Computed values

r2SCAN meta-GGA predicts that CuK$_{2}$Te$_{4}$V [Fddd, no. 70] has an atomic volume of 33.8 A^3/atom.

r2SCAN+rVV10 gives Pt$_{3}$Se$_{4}$ [R$\bar{3}$m, no. 166] an atomic volume of 20.0 A^3/atom.

r2SCAN meta-GGA gives Ti3Sn [Cmcm] an atomic volume of 18.1 A^3/atom.

r2SCAN meta-GGA predicts that ScNi2In2 [P-3m1] has an atomic volume of 17.6 A^3/atom.

r2SCAN meta-GGA gives GeO$_{5}$SrZr [C2/c, no. 15] an atomic volume of 14.1 A^3/atom.

r2SCAN meta-GGA gives B$_{6}$Ni$_{21}$Y$_{2}$ [Fm$\bar{3}$m, no. 225] (no spin) an atomic volume of 10.2 A^3/atom.

r2SCAN meta-GGA predicts that LiNb8O10 [I41/amd] has an atomic volume of 12.4 A^3/atom.

r2SCAN meta-GGA predicts that Ni$_{3}$Ru$_{3}$Ta$_{2}$ [P$\bar{6}$m2, no. 187] has an atomic volume of 13.4 A^3/atom.

r2SCAN+U gives O$_{5}$Ti$_{2}$V [C2/c, no. 15] an atomic volume of 10.7 A^3/atom.

r2SCAN meta-GGA predicts that Ge$_{2}$MnSc [Pbam, no. 55] has an atomic volume of 16.7 A^3/atom.

r2SCAN meta-GGA predicts that AgBC$_{4}$N$_{4}$ [P$\bar{4}$3m, no. 215] has an atomic volume of 18.9 A^3/atom.

r2SCAN+U gives Ni$_{16}$O$_{48}$Sn$_{15}$W [R3, no. 146] an atomic volume of 11.1 A^3/atom.